Simulation summary

DFT-PBEsol run on Lu3PS3 [Pm-3m] finished: full-QHA αV/3 at room temperature (PBEsol) = 9.9 ppm/°C, degree of compensation of positive thermal expansion by NTE modes at room temperature, calculated with PBEsol = 5 %
DFT-PBEsol run on Lu2O2(SO4) (lutetium oxysulfate) [C2/c] finished: full-QHA αV/3 at room temperature (PBEsol) = 13.1 ppm/°C, degree of compensation of positive thermal expansion by NTE modes at room temperature, calculated with PBEsol = 0.0 %
PBEsol, fully quasi-harmonic run on Ta3Os [Pm-3n] finished: full-QHA αV/3 at room temperature (PBEsol) = 5.4 ppm/°C
PBEsol, fully quasi-harmonic run on Li5CuS3 [P3m1] finished: full-QHA αV/3 at room temperature (PBEsol) = 27.9 ppm/°C